When MnRhPdSn [F-43m] (at 15 GPa) is calculated with PET-OMat-S (machine-learned potential), the V/N is 14.7 A^3/atom.